## silylation channel of the gas-phase TaI₅ + Si₂Cl₆ reaction leading to Ta(SiCl₃)I₄ + SiCl₃I
ωB97X-D3(BJ) results
remark: an atom bridges the metal and another atom in the product
r(Ta–Si) for the bond formed in the first product: 2.57 angstrom
Ta–Si Mayer bond order in the first product (new bond): 0.86
Ta Hirshfeld charge (first product): 0.27 e